{"compound": "NaAg₃TiSe₄", "space_group": "P4̄3m, #215", "method": "PBEsol", "remark": "without LO-TO splitting", "top optical phonon [cm⁻¹]": 308}